Computed values

1. CaBiCuS$_{3}$(100) surface (space group P2$_{1}$/m, #11), Cu-terminated, with S beneath, from the bulk band edges: DFT-HSE06 CBM depth below vacuum 3.14 eV
2. Mg$_{2}$B$_{24}$C(110) surface (space group P$\bar{4}$n2, #118), terminated by a half-occupied layer of B, with Mg beneath, from the bulk band edges: DFT-HSE06 CBM depth below vacuum 1.43 eV